First-principles data

Within RPBE against the same mixture relaxed again, RbKBa5Nb8O26 (space group P4/mmm) (compare: mixture) is found to have an energy in RPBE above the mixture of its competing phases of 11 meV per atom.

Within r2SCAN+rVV10, HgBeO₂ (space group P2₁, No. 4) is found to have a bulk modulus of 75 GPa.